{"compound": "Na2ZnBr4", "space_group": "Pnma", "system": "element: Br", "method": "r²SCAN", "average screening-induced shift of the bromine 3d5/2 level [eV]": 0.94}